a single Zn adatom on Rh(100) | transition-state theory on RPBE with r²SCAN+rVV10's prefactor (remark: the same calculation in r2SCAN+rVV10 missed its lab check on barriers) | hop frequency per pathway in the easiest direction at 25 °C 12000 s⁻¹ | hop frequency per pathway in the easiest direction at 100 °C 640000 s⁻¹ | hop frequency per pathway in the easiest direction at 250 °C 5.7e+07 s⁻¹ | hop frequency per pathway in the easiest direction at 400 °C 6.9e+08 s⁻¹
a single F adatom on bare InAs(110) | transition-state theory on rev-vdW-DF2 (remark: the same calculation in r2SCAN+rVV10 missed its lab check on barriers; the prefactor is assumed, and may be tenfold off) | hop frequency per pathway in the easiest direction at 25 °C 1.3e+09 s⁻¹ | hop frequency per pathway in the easiest direction at 100 °C 9.1e+09 s⁻¹ | hop frequency per pathway in the easiest direction at 250 °C 8.9e+10 s⁻¹ | hop frequency per pathway in the easiest direction at 400 °C 3.3e+11 s⁻¹
Zn/Al(111) (single adatom) | transition-state theory on PBEsol with r²SCAN+rVV10's prefactor (remark: the same calculation in r2SCAN+rVV10 missed its lab check on barriers; only a scale, as the barrier is under 3 kT) | hop frequency per pathway in the easiest direction at 25 °C 1.9e+11 s⁻¹ | hop frequency per pathway in the easiest direction at 100 °C 2.9e+11 s⁻¹ | hop frequency per pathway in the easiest direction at 250 °C 4.7e+11 s⁻¹ | hop frequency per pathway in the easiest direction at 400 °C 6.2e+11 s⁻¹
a single In adatom on Nb(110) | transition-state theory on RPBE with r²SCAN+rVV10's prefactor (remark: the same calculation in r2SCAN+rVV10 missed its lab check on barriers; only a scale, as the barrier is under 3 kT) | hop frequency per pathway in the easiest direction at 100 °C 1e+11 s⁻¹ | hop frequency per pathway in the easiest direction at 250 °C 2e+11 s⁻¹ | hop frequency per pathway in the easiest direction at 400 °C 3e+11 s⁻¹